Calculated properties

optB88-vdW//r2SCAN+rVV10 gives the reaction O-H* + Ru(tmm)(CO)3 → O-Ru(CO)3(tmm·H)* (Ru(tmm)(CO)3 = tricarbonyl(trimethylenemethane)ruthenium) at a full inhibitor layer of bis(dimethylamino)dimethylsilane (bound by SiMe2(NMe2)2 + H* → SiC4H12N* + C2H7N; 0.7 per nm²) on amorphous SiO2 with a methylated surface, used as a model of SiOCH, having 2.8 Si-CH3 and 1.4 OH per square nanometer (cell footprint 1.45 nm²) (remark: not checked against measurements; one patch of a glass that a learned potential made; the slab may have a lower form) a transition-state energy (relative to the separated reactants) of 0.98 eV, an activation barrier (from the adsorbed state) of 1.78 eV, a shift of the transition-state energy by the inhibitor (inhibited less uninhibited surface, each at its best site) of 0.76 eV and a reaction energy (from the separated reactants to the adsorbed products) of 0.08 eV.
r2SCAN+rVV10 predicts that a rearranged m-HfO2(001) slab with HBr adsorbed on the bare surface at an areal density of 11.4 nm⁻² (simulation cell with a 1.05 nm² cross-section parallel to the surface) (remark: a rebuilt layer, which a real surface needn't reach; from a provisional projection) has a mean Br-Hf ICOHP (added Br bonded to 1 Hf) of -4.39 eV and a mean Br-Hf bond order ICOBI (added Br bonded to 1 Hf) of 0.87.
transition-state theory on optB88-vdW//r2SCAN+rVV10 gives the reaction Ru(CO)3(tmm·H)* + H2 → Ru(CO)2(tmm·H)(H2)* + CO on a-Ta2O5 (4.7 OH/nm²) after the reaction O-H* + Ru(tmm)(CO)3 → O-Ru(CO)3(tmm·H)* (lateral cell area 1.27 nm², under 10 Pa of gas) (remark: not checked against measurements; a lower path may exist; one patch of a glass that a learned potential made; the slab has a lower form; with estimated vibrations) a log10 of the net rate per site in s⁻¹, ignoring competing reactions (150 °C) of -8.9, a log10 of the net rate per site in s⁻¹, ignoring competing reactions (250 °C) of -6.5, a log10 of the net rate per site in s⁻¹, ignoring competing reactions (350 °C) of -4.8 and a log10 of the net rate per site in s⁻¹, ignoring competing reactions (450 °C) of -3.6.
r²SCAN gives the point defect H(i) in Ti (titanium) (#194) (other low-energy H position, CN = 4 (Ti), 1.76 Å to the nearest regular Ti lattice site) a shortest H-Ti distance of 1.84 Å.
optB88-vdW//r2SCAN+rVV10 predicts that CF3C2H4SH adsorbed on amorphous Si3N4 with surface densities of 4.3 NH2 and 4.3 NH per nm² (cell footprint 1.16 nm²) (remark: not checked against measurements; one patch of a glass that a learned potential made; the slab has a lower form) has a molecular adsorption energy (negative if bound) of -0.88 eV.
scalar-relativistic r2SCAN gives the gallium–cesium neutral-atom pair in isolation (lowest electronic state identified) a highest occupied orbital energy (2.2 Å apart) of -2.86 eV, a highest occupied orbital energy (2.4 Å apart) of -2.72 eV, a highest occupied orbital energy (2.6 Å apart) of -2.59 eV and a highest occupied orbital energy (2.8 Å apart) of -2.47 eV.
r²SCAN predicts that fcc Au0.917Sn0.083 with random site occupancy has a mean Bader charge of Au of -0.08 e and a mean Bader charge of Sn of 0.83 e.
ωB97X-D3(BJ) predicts that the vapor-phase conversion of W(CO)5 into WHI(CO)5 via HI oxidative addition has a Hirshfeld charge on the W in the product of 0.05 e.